| Compound | Symmetry | System | Functional | Result |
|---|---|---|---|---|
| YRh3P (yttrium rhodium phosphide) | I4mm | (100) surface plane, 3.9 Å thick film | HSE | theoretical VBM–CBM gap 0.00 eV |
| intermetallic YAu8Al4 | P-1 | point defect Y_Au^0 (next to 4 Al, 5 Au and 1 Y), 26-atom simulation cell, with respect to the elemental phases | MACE-MPA-0 (machine-learned potential) | defect formation energy -1.13 eV |
| intermetallic Ti2TaRh3 | P4/mmm | (110) surface plane, 8.2 Å thick film | MACE-MPA-0 (machine-learned potential) | surface energy 2.07 J/m² |
| W3Mo2GeSi9 | Fmm2 | point defect Vac_Mo^0, 45-atom host supercell | HSE12s | electronic density of states near the Fermi level (within about 0.4 eV) 0.091 states/eV per atom |